transition-state theory on r²SCAN+rVV10 run on glassy GeSe₂, reaction Ge-Se + H2O → Ge-OH + H-Se of one molecule with one Ge-Se bond, attack on the Ge of an GeSe4 unit at one 2.41 Å bond chosen for a low saddle point, leaving Se shared by 2 Ge with a bridging angle of 108° (remark: not checked against measurements; a learned potential made the glass; the highest of 2 saddles; no tunnelling or back reaction) finished: log10 of the pre-exponential factor in s⁻¹ at 25 °C, including the zero-point contribution = 11.8, base-10 logarithm of the unimolecular rate constant in s⁻¹ for reaction of the pre-reactive complex at 400 °C = 6.5, lg r at 400 °C (reaction frequency r per bond in s⁻¹, gas uptake equilibrated at 1 bar) = 2.8, log10 of the pre-exponential factor in s⁻¹ at 400 °C, including the zero-point contribution = 11.6, base-10 logarithm of the unimolecular rate constant in s⁻¹ for reaction of the pre-reactive complex at 900 °C = 8.5, lg r at 900 °C (reaction frequency r per bond in s⁻¹, gas uptake equilibrated at 1 bar) = 3.8
HSE06 on r²SCAN geometries run on InSb (F-43m) with Zn replacing 6.25% of the In atoms (9.0×10²⁰ cm⁻³), ordered doping with neutral centers, lattice parameters constrained to undoped r2SCAN+rVV10 values, excluding spin-orbit coupling (remark: this method missed its lab check) finished: doping-induced increase in optical bandgap = 0.591 eV, hole effective mass from the plasma frequency = 0.393 m_e, unscreened plasma energy ħω_p = 1.78 eV
rev-vdW-DF2 run on the reaction Pt(MeCp)(CH3)3* + H* → Pt(CH3)3* + MeCpH* on Pt(111), MeCpH: 1-methylcyclopentadiene (remark: this method puts whole depositions too far uphill) finished: ΔrE for separately adsorbed species = -2.10 eV
r²SCAN run on Mo [Im3̄m, no. 229], cleavage through a sheet of interstitial He in the (100) plane, helium sheet concentration 2.52/nm², equivalent to 1 in every 4 primitive planar cells, neutral supercell, split at an interlayer distance of 1.58 Å and then relaxed, He on the exposed face (remark: r2SCAN probably overstates the clean faces' magnetism; the guest has left the surface) finished: partial charge on helium from Bader analysis = 0.00 e
LAK on r²SCAN geometries run on amorphous indium gallium zinc oxide with an atomic ratio of In:Ga:Zn = 3:1:1, O atom (bonded to 3 In and 1 Zn; 3.44 Å from the defect) at interstitial H (charge +1; as a hydroxyl; nearest metals In at 2.5 Å, Ga at 2.6 Å, In at 2.7 Å, In at 2.7 Å and In at 2.7 Å) (remark: such values missed their lab check; a learned potential made the glass) finished: ¹⁷O QCC (C_Q) = 1.78 MHz
r²SCAN run on Si₃Ge (P-4m2) with a substitutional Te concentration of 3.8×10²⁰/cm³ (1.04% of Si lattice sites), ordered alloy, periodic array of neutral dopants, site beside 2 Si and 2 Ge, at the undoped r2SCAN lattice, a competing form, moved to the site beside 4 Si, site symmetry -42m (remark: not checked against measurements) finished: energy relative to the lowest-energy form with site symmetry mm2 = 0.22 eV, ⟨dNN⟩ around Te = 2.647 Å, Te off-center displacement = 0.00 Å
HSE06 + one-dimensional multiphonon theory run on alpha-Al₂O₃, Hᵢ–Zn_Al center, total magnetization (μB): 1 for q = +1, 0 for q = 0 (remark: such values missed their lab check badly, and real capture can be far faster) finished: hole-capture cross section of the 0 charge state at 300 K, direct multiphonon process = 1.2e-15 cm², hole-capture cross section of the 0 charge state at 150 K, direct multiphonon process = 1.7e-15 cm², hole-capture cross section of the 0 charge state at 450 K, direct multiphonon process = 1e-15 cm², direct multiphonon rate coefficient for hole capture at T = 300 K into the defect with initial charge q = 0 = 9.7e-09 cm³/s, activation energy of the hole capture cross section near 300 K for charge state 0 = -0.01 eV
r²SCAN+rVV10 run on unsupported 8-cation-layer Hf₀.₅Zr₀.₅O₂ (110) slab cleaved from the monoclinic P21/c phase, Hf planes alternating with Zr planes, HF coverage: 1 per 38 Å² cell on each face (remark: not checked against measurements; sensitive to the arrangement of H) finished: magnitude of the vacuum-level step across the film = 0.08 eV, ionization energy shift with respect to the bare film (referenced to the bulk band edge, average of both faces) = 1.57 eV